Crystal	Symmetry	System	Theory	DOS near E$_{F}$ (about ±0.2 eV) [states/eV per atom]	Energy relative to the unstrained structure [meV atom⁻¹]	Mean in-plane normal stress in the tension-positive convention [GPa]
AgCsF$_{3}$	I4/mcm, no. 140	+1.6% isotropic strain within the (001) plane	DFT (r2SCAN)	0.221	0.774	0.786